At the DFT (LDA) level, BaIrO4PtS2 in C2 (remark: doubtful: it includes the strain energy of another functional's geometry) shows an enthalpy of mixing ΔH_mix from the P312 end members BaIrPtO6 and BaIrPtS6 of 33.76 meV per atom.